compound	symmetry	system	functional	remark	result
Li3PTeSe3	Cm, no. 8	(100)-plane biaxial strain: -0.75%	hybrid DFT (HSE06)	-	calculated band gap Eg 2.5 eV
Ti3Zn2Cd	Cmmm	-	hybrid DFT (HSE06)	-	E_form -0.2 eV per atom
SrAu2AgZn2	C2/m, no. 12	-	DFT (PBEsol)	-	DOS within ~0.4 eV of EF 0.352 states/eV per atom
B19 TiAu	Pmma	-	DFT (r2SCAN)	without LO-TO splitting	maximum zone-center phonon frequency (no LO-TO splitting) 210 cm⁻¹
Mg6InSn	P-6m2, no. 187	-	MACE-MPA-0 (machine-learned potential)	without LO-TO splitting	maximum zone-center phonon frequency (no LO-TO splitting) 213 cm⁻¹
Al2STeSe	Cc, no. 9	-	DFT-LDA	-	ΔH_mix relative to Al2SSe2 (Imm2) and Al2STe2 (Imm2) 7.800 meV/atom
HfZr2CN2	I4mm, no. 107	-	DFT (PBEsol)	-	bulk modulus 262 GPa
CaSc2SnO6	R3, no. 146	-	DFT (r2SCAN)	-	frequency of the lowest Γ-point optical mode (negative values denote imaginary frequencies) 172.8 cm⁻¹; average high-frequency dielectric constant 4.038; n_avg (long-wavelength limit, mean over directions) 2.010; ne − no -0.064